Computed values

HfSi2O6 [#15] / r²SCAN / net magnetic moment μ: 0.00 μB per atom
Th2S3-type titanium sesquioxide, neutral titanium vacancy (VTi), titanium chemical potential at its upper limit / r2SCAN+U / E_form: 3.16 eV